Within one-shot HSE06 on r²SCAN+rVV10 orbitals and geometries, a free-standing (011) slab of monoclinic (P21/c) ZrO2 with 8 cation layers (38 Å² surface cell, 2 H2O added to each of the top and bottom faces) (remark: not checked against measurements; sensitive to the arrangement of H) is found to have an ionisation energy change ΔIE from the bare film (bulk band-edge reference, two-face average) of 0.44 eV.

a T-phase (P42/nmc) HfO2 (101) film with 5 layers of metal ions and vacuum on both sides (hkl in the 3.6 × 3.6 × 5.2 Å cell setting, 3 NH3/45 Å² adsorbed on each face) was studied in one-shot HSE06 on r²SCAN+rVV10 orbitals and geometries (remark: not checked against measurements; it may have no barrier to the lower form; sensitive to the arrangement of H; only metastable), where its ionisation energy change ΔIE from the bare film (bulk band-edge reference, two-face average) equals -2.45 eV.

Within one-shot HSE06 on r²SCAN+rVV10 orbitals and geometries, a free-standing (010) film of 6 cation layers cut from polar orthorhombic (Pca21) Hf0.5Zr0.5O2 (polar axis c, Hf and Zr in alternate planes, with 1 HF taken up on each face per 27 Å² cell) (remark: not checked against measurements; sensitive to the arrangement of H) is found to have an ionisation energy change ΔIE from the bare film (bulk band-edge reference, two-face average) of 0.57 eV.

Within one-shot HSE06 on r²SCAN+rVV10 orbitals and geometries, a free-standing (110) film of 8 cation layers cut from cubic (fluorite, Fm-3m) CeO2 (with 4 H2O taken up on each face per 42 Å² cell) (remark: not checked against measurements; sensitive to the arrangement of H) is found to have an ionisation energy change ΔIE from the bare film (bulk band-edge reference, two-face average) of 1.17 eV.

Within one-shot HSE06 on r²SCAN+rVV10 orbitals and geometries, a free-standing (100) film of 6 cation layers cut from θ (C2/m) Al2O3 (indexed on a 11.8 × 2.9 × 5.6 Å cell, 2×1 cell, with 2 H2O taken up on each face per 33 Å² cell) (remark: not checked against measurements; sensitive to the arrangement of H) is found to have an ionisation energy change ΔIE from the bare film (bulk band-edge reference, two-face average) of -1.00 eV.

a (-201)-oriented freestanding β-Ga2O3 (C2/m) film 6 cation layers thick (Miller indices referred to a 12.2 × 3.0 × 5.8 Å cell, 2×1 surface cell, 1 H2O adsorbed per 45 Å² cell on each surface) was studied in one-shot HSE06 on r²SCAN+rVV10 orbitals and geometries (remark: not checked against measurements; sensitive to the arrangement of H), where its ionisation energy change ΔIE from the bare film (bulk band-edge reference, two-face average) equals -0.54 eV.

Within one-shot HSE06 on r²SCAN+rVV10 orbitals and geometries, a free-standing rutile (P42/mnm) SnO2(101) slab with 6 cation layers (27 Å² surface cell, 1 HCl added to each of the top and bottom faces) (remark: not checked against measurements; sensitive to the arrangement of H) is found to have an ionisation energy change ΔIE from the bare film (bulk band-edge reference, two-face average) of 0.48 eV.

Within one-shot HSE06 on r²SCAN+rVV10 orbitals and geometries, a free-standing rutile (P42/mnm) TiO2(101) slab with 6 cation layers (2×1 in-plane cell, NH takes the place of 2 of the oxygen atoms per 50 Å² of each surface) (remark: not checked against measurements; sensitive to the arrangement of H) is found to have an ionisation energy change ΔIE from the bare film (bulk band-edge reference, two-face average) of -0.30 eV.